Calculations on substitutional vanadium on the Hf site (site 1 of 2) in TiHf<sub>2</sub>TaSe<sub>8</sub> (space group P2/m, No. 10) (1 in 4) with rVV10 yield a substitutional energy of 2.0 eV. With PBEsol, we obtain for Nb substituting for Zr (18-fold site) in Zr2Co12P7 (space group P-6) (1 in 4) a substitutional energy of 1.5 eV.